Simulation summary

With r2SCAN, we obtain for a neutral missing Sn atom (VSn) (next to 3 Si and 1 Sn) in ordered Si₀.₅Sn₀.₅ (P2/m, monoclinic) (cell size N_atoms = 24) an average nearest-neighbor outward relaxation at the defect site of -0.617 Å and a maximum host-atom displacement of 2.451 Å.